Simulation summary

RPBE+D3 gives cubic Au₃Li [Pm3̄m, cubic] (remark: doubtful) a density of electronic states g(E) within roughly 0.2 eV on either side of the Fermi level of 0.255 states/eV per atom.

GGA-PBEsol gives a (112̄0) slab of hcp Al (thickness t = 15.8 Å) a density of electronic states g(E) within roughly 0.2 eV on either side of the Fermi level of 0.442 states/eV per atom.

r²SCAN gives tetragonal In₄CuAg [I422, tetragonal] a density of electronic states g(E) within roughly 0.2 eV on either side of the Fermi level of 0.395 states/eV per atom.

LDA gives a (100) slab of tetragonal Al₄CuRh [I422, tetragonal] (thickness t = 12.1 Å) a density of electronic states g(E) within roughly 0.2 eV on either side of the Fermi level of 0.443 states/eV per atom.

LDA gives a 2D sheet of tetragonal Fe₂PBr [P4mm, tetragonal] (2 layers thick) a density of electronic states g(E) within roughly 0.2 eV on either side of the Fermi level of 0.717 states/eV per atom, a spin polarisation in the vicinity of the Fermi level of -20.91 % and a maximum site-projected spin moment of 2.291 Bohr magnetons.

LDA gives a (100) slab of orthorhombic Ni₂CoSi₆ [Immm, orthorhombic] (thickness t = 7.6 Å) (remark: doubtful) a density of electronic states g(E) within roughly 0.2 eV on either side of the Fermi level of 0.242 states/eV per atom.

GGA-PBE gives a (100) slab of monoclinic Al₄MoTi [P2/m, monoclinic] (thickness t = 12.2 Å) a density of electronic states g(E) within roughly 0.2 eV on either side of the Fermi level of 0.544 states/eV per atom.

GGA-PBEsol predicts that a (112̄0) slab of hexagonal AlSrGe [P6̄m2, hexagonal] (thickness t = 12.9 Å) has a density of electronic states g(E) within roughly 0.2 eV on either side of the Fermi level of 0.371 states/eV per atom.

r²SCAN predicts that tetragonal Rh₂ThSi₂ [I4/mmm, tetragonal] has a density of electronic states g(E) within roughly 0.2 eV on either side of the Fermi level of 0.498 states/eV per atom.

LDA predicts that a (111) slab of L12 FePd₃ (thickness t = 11.2 Å) has a density of electronic states g(E) within roughly 0.2 eV on either side of the Fermi level of 0.998 states/eV per atom, a spin polarisation in the vicinity of the Fermi level of -47.19 % and a maximum site-projected spin moment of 3.299 Bohr magnetons.

GGA-PBEsol predicts that a (100) slab of monoclinic Au₃Pd₂ [C2/m, monoclinic] (thickness t = 12.1 Å) (remark: doubtful) has a density of electronic states g(E) within roughly 0.2 eV on either side of the Fermi level of 0.491 states/eV per atom.

GGA-PBEsol gives the (110) surface of BeCo [Pm-3m] (14.5 Å film) a density of electronic states g(E) within roughly 0.2 eV on either side of the Fermi level of 0.999 states/eV per atom, a spin polarisation in the vicinity of the Fermi level of -50.02 % and a maximum site-projected spin moment of 0.854 Bohr magnetons.

GGA-PBE gives a (001) slab of Pd (thickness t = 7.7 Å) a density of electronic states g(E) within roughly 0.2 eV on either side of the Fermi level of 2.059 states/eV per atom.

r2SCAN+rVV10 predicts that the (11-20) surface of MoSiC2 [P3m1] (9.3 Å film) has a density of electronic states g(E) within roughly 0.2 eV on either side of the Fermi level of 0.343 states/eV per atom.

r²SCAN gives a (100) slab of tetragonal Al₃NiRu [I4mm, tetragonal] (thickness t = 9.2 Å) a density of electronic states g(E) within roughly 0.2 eV on either side of the Fermi level of 0.430 states/eV per atom.

GGA-PBE predicts that a (111) slab of L12 Pt₃V (thickness t = 9.1 Å) has a density of electronic states g(E) within roughly 0.2 eV on either side of the Fermi level of 1.192 states/eV per atom, a spin polarisation in the vicinity of the Fermi level of 60.32 % and a maximum site-projected spin moment of 1.126 Bohr magnetons.

LDA predicts that a (101) slab of tetragonal Co₂B [I4/mcm, tetragonal] (thickness t = 4.8 Å) has a density of electronic states g(E) within roughly 0.2 eV on either side of the Fermi level of 1.284 states/eV per atom, a spin polarisation in the vicinity of the Fermi level of -69.76 % and a maximum site-projected spin moment of 1.080 Bohr magnetons.

GGA-PBEsol gives a (010) slab of orthorhombic SnRh₂ [Pnma, orthorhombic] (thickness t = 8.4 Å) a density of electronic states g(E) within roughly 0.2 eV on either side of the Fermi level of 0.891 states/eV per atom.

GGA-PBE gives the (010) surface of CrSb2 [Pnnm] (3.4 Å film) (remark: not the ground state) a density of electronic states g(E) within roughly 0.2 eV on either side of the Fermi level of 1.026 states/eV per atom, a spin polarisation in the vicinity of the Fermi level of 7.00 % and a maximum site-projected spin moment of 3.700 Bohr magnetons.

rev-vdW-DF2 gives a (110) slab of tetragonal Nb₂TiCN₂ [I4mm, tetragonal] (thickness t = 8.8 Å) a density of electronic states g(E) within roughly 0.2 eV on either side of the Fermi level of 0.499 states/eV per atom.

GGA-PBE predicts that the (100) surface of Ru2CSi [P21] (4.4 Å film) has a density of electronic states g(E) within roughly 0.2 eV on either side of the Fermi level of 0.386 states/eV per atom.

r²SCAN predicts that a (010) slab of monoclinic Ir₅Ru [C2/m, monoclinic] (thickness t = 12.1 Å) has a density of electronic states g(E) within roughly 0.2 eV on either side of the Fermi level of 1.084 states/eV per atom.

GGA-PBEsol gives the (11-20) surface of TiCuSb [P63/mmc] (9.0 Å film) a density of electronic states g(E) within roughly 0.2 eV on either side of the Fermi level of 1.073 states/eV per atom.

GGA-PBEsol gives the (100) surface of Zr4AgCu [C2/m] (11.4 Å film) a density of electronic states g(E) within roughly 0.2 eV on either side of the Fermi level of 1.435 states/eV per atom.